Calculated properties

HSE06 gives Ta6Be2MgO11 (space group P-3m1, no. 164) a calculated E_gap of 1.29 eV.
r2SCAN predicts that LaBi3Ge3Se9S3 (space group R3c) has an enthalpy of formation of -0.62 eV per atom.
r2SCAN predicts that CoFeGe2 (100) (space group P21, no. 4) has a surface energy σ of 1.19 J/m².
r2SCAN+U gives CuO (space group Pbcm, no. 57) an enthalpy of formation of -0.78 eV per atom. In the lab, CuO (C2/c) shows a formation enthalpy of -157 kJ/mol (298 K).
r2SCAN+U with the gap of HSE06, with independent particles predicts that Rh15FeO24 (space group R3, no. 146) (gap: HSE06, wavelength: 365, period: 100, width: 30, height: 150) has a thin-film refractive index (n) at λ = 365 nm of 4.13 and a 365 nm k value of the film of 1.81.
Boltzmann equation in r2SCAN+U gives MoHfO4 (space group C2/m, no. 12) (temperature: 300) (remark: without scattering by spins) a κl,avg at room temperature from r²SCAN+U of 24.3 W m-1 K-1, a smallest principal value of the lattice thermal conductivity tensor at room temperature from the Boltzmann transport equation with r²SCAN+U of 17.21 W m-1 K-1 and a κ_lat anisotropy ratio (max/min) at room temperature from BTE calculations using r2SCAN with a Hubbard U correction of 2.06.
Boltzmann equation in r2SCAN+U, with Ti's mass set to 178.5 predicts that CsTi2V3O12 (space group R-3c) (temperature: 300, mass of: Ti, mass: 178.5) has a coherence fraction κC/κL at room temperature (r2SCAN+U, BTE, one element's mass changed) of 46.68 %, a ratio of four-phonon to total scattering for heat-transporting modes at room temperature in an r2SCAN+U BTE calculation with the mass of one atomic species altered of 24.3 %, a phonon MFP at 50% κL accumulation at room temperature from the r2SCAN+U BTE with the atomic mass of one element modified of 3.8 nm, an a-axis lattice thermal conductivity at room temperature (BTE, r2SCAN+U, atomic mass of one element modified) of 1.36 W m-1 K-1, a lattice thermal conductivity along the b axis at room temperature (BTE, r2SCAN+U) with the atomic mass of one element modified of 1.36 W m-1 K-1 and a κph ∥ c (300 K, phonon BTE, r2SCAN+U, mass of one atomic species changed) of 1.48 W m-1 K-1.
HSEsol predicts that Sr2CsI5 (space group Cmcm, no. 63) has a calculated smallest direct gap of 4.87 eV, a calculated fundamental gap including spin–orbit effects of 4.44 eV, a ρ of 4.16 g cm⁻³ and a formation energy with respect to competing phases of 19 meV atom⁻¹.
r2SCAN gives Hf3MgN (space group Cmcm, no. 63) an enthalpy of formation of -0.74 eV per atom.
r2SCAN predicts that Zr3Lu4O12 (space group P-1, no. 2) has a net magnetic moment μ of 0.00 μ_B/atom.
r2SCAN predicts that KMnTe2 (space group I-4m2) has a shear modulus of elasticity of 9 GPa and an E-modulus of 23 GPa.
r2SCAN gives PtRh5La2B4 (space group Pmmm, no. 47) a ρ of 10.33 g cm⁻³, a formation energy with respect to competing phases of 58 meV atom⁻¹, an E_coh of 6.18 eV per atom and a DOS at the Fermi level of 0.32 per eV per atom.
r2SCAN gives TiNi3 (space group P63/mmc) a ρ of 8.16 g cm⁻³, a formation energy with respect to competing phases of 15 meV atom⁻¹, an E_coh of 5.11 eV per atom and a DOS at the Fermi level of 0.28 per eV per atom.
Boltzmann equation in PET-MAD, on a structure that the potential relaxed and DFT didn't gives ReWCaKO8 (space group I-4, no. 82) (temperature: 300) an average phonon thermal conductivity at room temperature from Boltzmann transport with an ML potential of 0.82 W m-1 K-1, a κL,avg (300 K, isotopically pure, BTE, MLIP) of 0.83 W m-1 K-1, a mean ratio of phonon linewidth to phonon frequency at room temperature from the Boltzmann equation with MLIP force constants of 6.13 %, an off-diagonal share of the lattice thermal conductivity at room temperature in an MLIP-based BTE calculation of 50.70 %, a relative weight of the four-phonon channel in the scattering of phonons that carry heat, from MLIP-based Boltzmann transport at room temperature of 14.0 % and a phonon mean-free-path at a normalised accumulated thermal conductivity of 0.5 at room temperature (Peierls–Boltzmann equation, ML interatomic potential) of 5.0 nm.
r2SCAN gives Pd4S (space group P-421c, no. 114) an intrinsic London penetration depth from r²SCAN, with any correction for spin-orbit coupling of 86 nm, a clean-limit coherence length (r2SCAN, with any SOC correction) of 2880 nm, a r2SCAN λ⟨ω²⟩ with spin-orbit correction where applied of 107 meV² and a logarithmic average phonon frequency ω_log in r2SCAN, including any spin-orbit correction of 13.3 meV.
r2SCAN predicts that AuLiGe2Cl6 (space group R-3, no. 148) has a shear modulus of elasticity of 5 GPa and an E-modulus of 14 GPa.